Calculated properties

α-cristobalite SiO2(101) with 4.9 single silanols per nm², C atom (in a molecule with no bond to the surface; bonded to H and 2 C; one of 4 alike) of intact adsorbed benzotriazole, coverage 0.61 per nm²; HSE06 ΔSCF on r²SCAN+rVV10 geometries (remark: not checked against measurements); core-level C 1s binding-energy shift (relative to C bonded to H and 2 C in gaseous benzotriazole, 1.38 and 1.41 Å from its heavy neighbours): -0.04 eV
uncovered (0001) face of ruthenium, C atom (in C6H5S; bonded to 2 C and S, and to Ru of the surface) of reacted PhSH (split into C6H5S (on Ru) and H (on Ru)), surface coverage 0.99 nm⁻²; RPBE ΔSCF on r²SCAN+rVV10 geometries (remark: not checked against measurements; other products may be lower); core-level C 1s binding-energy shift (relative to C bonded to 2 C and S in gaseous PhSH, after adding the adsorbate-free surface's work function): -1.49 eV